Computed values

According to harmonic transition-state theory on RPBE//rev-vdW-DF2, the decomposition of surface-bound BH$_2$Br to surface-bound BHBr and hydrogen adatom on Mo(321) has a log10 of the forward rate constant in s⁻¹ at 200 °C of 8.8, a log10 of the forward rate constant in s⁻¹ at 300 °C of 9.6, a log10 of the forward rate constant in s⁻¹ at 400 °C of 10.1, a log10 k$_b$ (s⁻¹ per site, unit coverages) at 300 °C of 8.4 and a common logarithm of the reaction probability per molecule striking the surface from the gas at 300 °C of 0.0.
At the harmonic transition-state theory on r2SCAN+rVV10//rev-vdW-DF2 level, the decomposition of surface-bound AlH$_2$F to surface-bound AlHF and hydrogen adatom on W(110) (remark: the same calculation in rev-vdW-DF2 missed its lab check on barriers; no saddle, as the path falls straight to the products) shows a log10 of the forward rate constant in s⁻¹ at 200 °C of 13.0, a log10 of the forward rate constant in s⁻¹ at 300 °C of 13.1, a log10 of the forward rate constant in s⁻¹ at 400 °C of 13.1, a log10 k$_b$ (s⁻¹ per site, unit coverages) at 300 °C of 11.2 and a common logarithm of the reaction probability per molecule striking the surface from the gas at 300 °C of 0.0.
According to harmonic transition-state theory on r2SCAN+rVV10//rev-vdW-DF2, the reaction CH2C(C)C* + O* → CHC(C)C* + OH* on Ru(10-15) (remark: the same calculation in rev-vdW-DF2 missed its lab check on barriers) has a base-10 logarithm of the per-site forward rate constant in s⁻¹ at 200 °C and unit coverages of -8.6, a base-10 logarithm of the per-site forward rate constant in s⁻¹ at 300 °C and unit coverages of -4.8, a base-10 logarithm of the per-site forward rate constant in s⁻¹ at 400 °C and unit coverages of -2.2 and a log10 k$_b$ (s⁻¹ per site, unit coverages) at 300 °C of 3.4.
At the harmonic transition-state theory on optB88-vdW//rev-vdW-DF2 level, the elementary step H$_2$* + Br* → HBr* + H* on Mo$_3$Si(110) with Si termination (remark: the same calculation in rev-vdW-DF2 missed its lab check on barriers) shows a base-10 logarithm of the per-site forward rate constant in s⁻¹ at 200 °C and unit coverages of 0.7, a base-10 logarithm of the per-site forward rate constant in s⁻¹ at 300 °C and unit coverages of 2.9, a base-10 logarithm of the per-site forward rate constant in s⁻¹ at 400 °C and unit coverages of 4.6 and a log10 k$_b$ (s⁻¹ per site, unit coverages) at 300 °C of 13.1.
At the harmonic transition-state theory on RPBE//rev-vdW-DF2 level, O loss from RhO(acac)* to give Rh(acac)* and O* on Rh(211) (acac: acetylacetonate) shows a log10 of the forward rate constant in s⁻¹ at 200 °C of 9.1, a log10 of the forward rate constant in s⁻¹ at 300 °C of 9.8, a log10 of the forward rate constant in s⁻¹ at 400 °C of 10.3 and a log10 k$_b$ (s⁻¹ per site, unit coverages) at 300 °C of 8.5.
At the harmonic transition-state theory on rev-vdW-DF2 level, the reaction SiH2OCH(CH3)2* → CH3CH(CH3)O* + SiH2* on Si-terminated C49-TiSi2(021) (axes a < c < b) (remark: this method missed its lab check on barriers) shows a log10 of the forward rate constant in s⁻¹ at 200 °C of 9.9, a log10 of the forward rate constant in s⁻¹ at 300 °C of 10.4, a log10 of the forward rate constant in s⁻¹ at 400 °C of 10.7 and a log10 k$_b$ (s⁻¹ per site, unit coverages) at 300 °C of 6.9.
At the harmonic transition-state theory on r2SCAN+rVV10//rev-vdW-DF2 level, breakdown of Ir(C$_2$H$_4$)$_2$ already adsorbed on iridium (211) into Ir(C$_2$H$_4$)* and C$_2$H$_4$* (remark: the same calculation in rev-vdW-DF2 missed its lab check on barriers) shows a log10 of the forward rate constant in s⁻¹ at 200 °C of 11.4, a log10 of the forward rate constant in s⁻¹ at 300 °C of 11.7, a log10 of the forward rate constant in s⁻¹ at 400 °C of 11.8 and a log10 k$_b$ (s⁻¹ per site, unit coverages) at 300 °C of 4.8.
At the harmonic transition-state theory on RPBE//rev-vdW-DF2 level, the conversion of H$_2$O* and O* into 2 OH* on Al$_3$Sc(111) terminated by both aluminum and scandium shows a base-10 logarithm of the per-site forward rate constant in s⁻¹ at 200 °C and unit coverages of 6.9, a base-10 logarithm of the per-site forward rate constant in s⁻¹ at 300 °C and unit coverages of 7.8, a base-10 logarithm of the per-site forward rate constant in s⁻¹ at 400 °C and unit coverages of 8.5 and a log10 k$_b$ (s⁻¹ per site, unit coverages) at 300 °C of 10.0.
At the harmonic transition-state theory on optB88-vdW//rev-vdW-DF2 level, the reaction Sc(CH3NC(CH3)NCH2)* → Sc* + CH3NC(CH3)NCH2* on Sc/Si-terminated ScSi(010) (axes c < a < b) (remark: the same calculation in rev-vdW-DF2 missed its lab check on barriers; the program warned about an electronic state) shows a log10 of the forward rate constant in s⁻¹ at 200 °C of -4.3, a log10 of the forward rate constant in s⁻¹ at 300 °C of -1.4, a log10 of the forward rate constant in s⁻¹ at 400 °C of 0.7 and a log10 k$_b$ (s⁻¹ per site, unit coverages) at 300 °C of 9.7.
At the harmonic transition-state theory on RPBE//rev-vdW-DF2 level, the decomposition of surface-bound CH$_3$OH to surface-bound CH$_3$O and hydrogen adatom on Co(0001) shows a log10 of the forward rate constant in s⁻¹ at 200 °C of 4.6, a log10 of the forward rate constant in s⁻¹ at 300 °C of 6.1, a log10 of the forward rate constant in s⁻¹ at 400 °C of 7.1, a log10 k$_b$ (s⁻¹ per site, unit coverages) at 300 °C of 1.6 and a common logarithm of the reaction probability per molecule striking the surface from the gas at 300 °C of -10.3.
According to harmonic transition-state theory on rev-vdW-DF2, RhH(PF$_3$)$_3$(ads) → RhH(PF$_3$)$_2$(ads) + PF$_3$(ads) on RhSi(011) with Si termination, MnP structure type, axes b < a < c (remark: this method missed its lab check on barriers) has a log10 of the forward rate constant in s⁻¹ at 200 °C of 8.8, a log10 of the forward rate constant in s⁻¹ at 300 °C of 9.4, a log10 of the forward rate constant in s⁻¹ at 400 °C of 9.8 and a log10 k$_b$ (s⁻¹ per site, unit coverages) at 300 °C of 4.6.
At the harmonic transition-state theory on RPBE//rev-vdW-DF2 level, the bond-breaking step that turns adsorbed CH$_3$CH(CH$_3$)NH$_2$ into adsorbed CH$_3$CH(CH$_3$)NH plus hydrogen adatom on Al/Ni-terminated NiAl(110) shows a log10 of the forward rate constant in s⁻¹ at 200 °C of 2.6, a log10 of the forward rate constant in s⁻¹ at 300 °C of 4.5, a log10 of the forward rate constant in s⁻¹ at 400 °C of 5.8, a log10 k$_b$ (s⁻¹ per site, unit coverages) at 300 °C of 7.0 and a common logarithm of the reaction probability per molecule striking the surface from the gas at 300 °C of -9.5.
According to harmonic transition-state theory on RPBE//rev-vdW-DF2, the decomposition of surface-bound BHCl$_2$ to surface-bound BHCl and chlorine adatom on Ni(111) has a log10 of the forward rate constant in s⁻¹ at 200 °C of 11.5, a log10 of the forward rate constant in s⁻¹ at 300 °C of 11.7, a log10 of the forward rate constant in s⁻¹ at 400 °C of 11.9, a log10 k$_b$ (s⁻¹ per site, unit coverages) at 300 °C of 5.1 and a common logarithm of the reaction probability per molecule striking the surface from the gas at 300 °C of -1.6.
At the harmonic transition-state theory on RPBE//rev-vdW-DF2 level, the reaction (Cp)* → CHCHCHCHCH* on Ni/Si-terminated NiSi(010) (axes b < a < c) (remark: the barrier may be too low, as DFT didn't follow the whole path) shows a log10 of the forward rate constant in s⁻¹ at 200 °C of -0.5, a log10 of the forward rate constant in s⁻¹ at 300 °C of 1.9 and a log10 of the forward rate constant in s⁻¹ at 400 °C of 3.6.
At the harmonic transition-state theory on rev-vdW-DF2 level, the surface reaction CCCCC(a) → CCC(a) + C2(a) over Al-terminated TiAl(110) (γ phase) (remark: this method missed its lab check on barriers; the saddle has no imaginary mode on a rigid slab; the barrier may be too low, as DFT didn't follow the whole path) shows a log10 of the forward rate constant in s⁻¹ at 200 °C of -0.5, a log10 of the forward rate constant in s⁻¹ at 300 °C of 2.0, a log10 of the forward rate constant in s⁻¹ at 400 °C of 3.7 and a log10 k$_b$ (s⁻¹ per site, unit coverages) at 300 °C of 2.7.